| Crystal | System | Method | Remark | E_mix (reference: CrI3 and CrBr3 sheets of the same type) [meV atom⁻¹] |
|---|---|---|---|---|
| Br2 Cr1 I1 | freestanding sheet | SevenNet-l3i5 (machine-learned potential) | doubtful: the cell and its end members may not have kept one structure | 3.030 |